Computed values

r2SCAN meta-GGA predicts that tetragonal HfZrSi2O8 in I-4, No. 82 has a volume of 9.8 Å³/atom.
DFT-LDA predicts that the (100) surface of Na4ZrCO6 in C2 (4.7 Å film) has a theoretical smallest direct gap of 2.625 eV.
PET-OMAD-S (machine-learned potential) gives a 2D sheet of BiSb3Te2Se4 an energy of mixing from BiSb3Te6 and BiSb3Se6 as such sheets of 15.71 meV/atom.
DFT (PBE) predicts that a (001) film of Mo2Fe (about 13 Å thick ({110} on the underlying cubic axes), with Re for the outermost Mo) has a theoretical band gap of 0.00 eV.
MEAM (force field) predicts that the (10-10) surface of Li5Mg in P-62m (9.1 Å film) (remark: doubtful) has a surface energy of 0.39 J/m2.
DFT-LDA gives monoclinic Sc5InY2N8 in Pm, No. 6 (remark: doubtful: it includes the strain energy of another functional's geometry) an energy of mixing from Sc3YN4 and In3YN4 in the P21/m structure of 17.35 meV/atom.
rev-vdW-DF2 predicts that the (010) surface of orthorhombic ordered PtSi0.5Ge0.5 in Pmc21, No. 26 (6.1 Å film) has a theoretical band gap of 0.00 eV.
DFT-LDA predicts that orthorhombic HfZrNbGeO8 in P222, No. 16 (remark: doubtful: it includes the strain energy of another functional's geometry) has a formation energy of -3.14 eV/atom.
DFT-LDA predicts that monoclinic BiSbN2F2 in C2/c, No. 15 (remark: doubtful) has a hole mass (harmonic mean over directions) of 0.733 m_e.
PBE+D3(BJ) gives a sheet of brucite MgH2O2 in P-3m1 (5 layers) a height between the outermost atoms of 22.40 Å and a mean spacing of the layers of 4.598 Å.
EAM (force field) predicts that the (100) surface of monoclinic Ta2WMo2 in C2/m, No. 12 (6.5 Å film) has a surface energy of 2.38 J/m2.
PBE+D3(BJ) predicts that monoclinic ZrSnSe4 in C2/m, No. 12 has a lattice constant a of 13.59 Å, a lattice constant b of 3.769 Å and a lattice constant c of 6.693 Å.
DFT (PBEsol) predicts that the (11-20) surface of TaNbC2 in R-3m (7.9 Å film) has a density of states within about 0.2 eV of the Fermi level of 0.478 states/eV per atom.
DFT (PBE) gives a (001) film of MgCuAl2 (about 7 Å thick, with Tl for the outermost Al) (remark: doubtful) a density of states within about 0.2 eV of the Fermi level of 0.423 states/eV per atom.
HSE06@PBE gives SD-Li2PNO2 a theoretical widest gap near the Fermi level of 7.492 eV and a theoretical gap between filled and empty levels of 7.492 eV.
r2SCAN+rVV10 gives the (010) surface of orthorhombic VW3Si8 in Immm, No. 71 (11.8 Å film) a density of states within about 0.2 eV of the Fermi level of 0.503 states/eV per atom.
DFT (PBEsol) gives rhombohedral HfZrCN in R-3m, No. 166 a density of states within about 0.4 eV of the Fermi level of 0.234 states/eV per atom.
DFT (PBEsol) predicts that corundum-type Lu2S3 has a volume of 23.1 Å³/atom.
DFT-LDA predicts that the (001) surface of In in Im-3m (9.3 Å film) has a work function of 4.08 eV. When In (phase not stated) is measured, the work function is 4.12 eV (polycrystal or average over low-index faces).
PET-MAD-S 1.6 (machine-learned potential) predicts that orthorhombic PdPtGeSi in Pmn21, No. 31 has a formation energy of -0.54 eV/atom.
DFT (PBE) gives the (11-20) surface of rhombohedral FePd in R-3m, No. 166 (5.3 Å film) a density of states within about 0.2 eV of the Fermi level of 0.807 states/eV per atom, a spin polarisation near the Fermi level of -69.43 % and a largest spin moment on one atom of 2.962 μB.
rSCAN gives TiHf2NbO8 in Pmmm a largest spin moment on one atom of 0.424 μB.
r2SCAN+rVV10 predicts that a sheet of TaMoSe4 in Cm (1 layer) has a mean distance to the nearest neighbour of 2.555 Å, a height between the outermost atoms of 3.323 Å, a lattice constant a of 3.388 Å and a lattice constant b of 5.870 Å.
PBE+D3(BJ) predicts that monoclinic HfZrV2S8 in C2/m, No. 12 has a net magnetic moment of 0.17 μB/atom.
rev-vdW-DF2 predicts that tetragonal Li2AlGaC2 in P-4m2, No. 115 has an energy of mixing from LiGaC and LiAlC in the F-43m structure of -0.774 meV/atom.
PBE+D3 gives trigonal ordered K0.75Na0.25Au2 in P3m1, No. 156 a theoretical band gap of 0.00 eV.
DFT (PBE) predicts that a substitutional hafnium impurity at the scandium site in tetragonal LiSc2Ga2 in P4/mbm, No. 127 (1 in 12) has a lattice constant a of 6.844 Å, a lattice constant c of 4.137 Å, a mean distance from the doped site to its 15 nearest neighbours of 3.198 Å and a change in volume per atom of -0.667 %.
PET-OMAD-S (machine-learned potential) predicts that the (11-20) surface of hexagonal AlCu in P-6m2, No. 187 (5.5 Å film) has a surface energy of 1.27 J/m2.
PBEsol+D3(BJ) predicts that alpha-SnO in P4/nmm, No. 129 has a density of states within about 0.2 eV of the Fermi level of 0.039 states/eV per atom.
HSE06 hybrid DFT predicts that the (010) surface of thorium brannerite (ThTi2O6) (7.6 Å film) has an electron affinity of 2.66 eV.
DFT (PBE) gives MnP-type PdSi a density of states within about 0.4 eV of the Fermi level of 0.286 states/eV per atom.
SevenNet-l3i5 (machine-learned potential) gives a substitutional aluminum impurity at the cobalt site in cubic V3Co in Pm-3n, No. 223 (1 in 8) a substitution energy of 0.34 eV.